At the GGA-PBE level, a (0001)-oriented dhcp cobalt metal surface (P6$_3$/mmc, no. 194) (18.2 Å film) shows a total magnetic moment per atom of 1.65 Bohr magnetons per atom.